Q: What does r²SCAN give for Cd₄HgSe₂Te₃ (Imm2, #44) (+0.5% biaxial strain parallel to (100))?
A: The V/N is 32.9 Å³ per atom.